Calculations on YInN₂ (I4̄2d, No. 122) with MACE-MPA-0 (machine-learned potential) (remark: without LO-TO splitting) yield a top optical phonon of 528 cm-1.